DFT results

At the PBEsol ΔSCF on r²SCAN+rVV10 geometries level, a Si atom (in a molecule with no bond to the surface; bonded to H, 2 O and C) of intact adsorbed SiHMe(OEt)2 on hydroxylated α-cristobalite SiO₂(101) (single silanols, 4.9 OH/nm²) (adsorbate coverage of 0.61 per nm²) (remark: its lab check passed, but had no case like this) shows a Si 2p3/2 core ionization energy (relative to the vacuum level of the surface with no adsorbate, calibrated using one experimental peak) of 107.45 eV and a ΔEB(Si 2p3/2) relative to the substrate line of -0.95 eV.
According to r²SCAN ΔSCF on r²SCAN+rVV10 geometries, a surface Si atom (bonded to 2 Si and Ge, and to O of the adsorbate; 3.4 Å below the adsorbate-free surface's top heavy atom) beside reacted N2O (split into N2 (with no bond to the surface) and O (on Si)) on Cl-terminated Si₀.₅Ge₀.₅(100)-(2×1) (one Cl per dimer atom) (adsorbate coverage of 0.82 per nm²) (remark: one random arrangement of the alloy; other products may be lower) has a Si 2p3/2 core ionization energy (relative to the vacuum level of the surface with no adsorbate, calibrated using one experimental peak) of 106.04 eV, a ΔEB(Si 2p3/2) relative to the substrate line of 0.74 eV, a Si 2p3/2 core-level shift excluding final-state screening, relative to the same line of the substrate of 0.37 eV and a core-hole screening contribution to the Si 2p3/2 BE shift relative to the substrate signal of 0.37 eV.
According to PBEsol ΔSCF on r²SCAN+rVV10 geometries, a Si atom (bonded to 3 H and N; one of 3 alike) of intact adsorbed trisilylamine on bare β-Si3N4(0001) (coverage 0.67 per nm²) (remark: its lab check passed, but had no case like this; the surface is metastable, as it has a lower form; at best metastable, as a reacted form is lower) has a Si 2p3/2 core ionization energy (relative to the vacuum level of the surface with no adsorbate, calibrated using one experimental peak) of 107.54 eV and a ΔEB(Si 2p3/2) relative to the substrate line of 0.81 eV.
At the PBEsol ΔSCF on r²SCAN+rVV10 geometries level, a surface Si atom (bonded to 3 Si, and to N of the adsorbate; 1.4 Å below the adsorbate-free surface's top heavy atom) beside reacted Ta(NMe2)5 (split into C8H24FN4Ta (with F from the slab, with no bond to the surface) and C2H6N (on Si)) on (2×1)-reconstructed Si(100) surface with each dimer atom capped by one F (adsorbate coverage of 0.85 per nm²) (remark: its lab check passed, but had no case like this; other products may be lower; less sure, as electrons probably drifted into a level that the hole pulls down) shows a Si 2p3/2 core ionization energy (relative to the vacuum level of the surface with no adsorbate, calibrated using one experimental peak) of 106.20 eV and a ΔEB(Si 2p3/2) relative to the substrate line of 0.56 eV.
At the PBEsol ΔSCF on r²SCAN+rVV10 geometries level, a Si atom (bonded to 4 H) of intact adsorbed SiH4 on fluorinated monoclinic HfO2(001), with 7.6 bridging F per nm² (coverage 0.95 per nm²) (remark: its lab check passed, but had no case like this; one of several forms of this termination; the surface is metastable, as it has a lower form) shows a Si 2p3/2 core ionization energy (relative to the vacuum level of the surface with no adsorbate, calibrated using one experimental peak) of 106.73 eV.